First-principles data

With PBEsol ΔSCF on r²SCAN+rVV10 geometries, we obtain for a surface Pd atom (bonded to 9 Pd, and to Ga of the adsorbate; level with the adsorbate-free surface's top heavy atom; one of 3 alike) beside reacted GaMe3 (split into CH3Ga (on Pd) and 2 × CH3 (on Pd)) on Pd(111) (clean surface) (adsorbed at a surface density of 0.95 × 10¹⁴ per cm²) (remark: its lab check passed, but had no case like this; other products may be lower) a core-level Pd 3d5/2 binding energy (from the Fermi level, calibrated to one measured line) of 335.29 eV and a core-level Pd 3d5/2 binding-energy shift (relative to the substrate's own line) of 0.20 eV.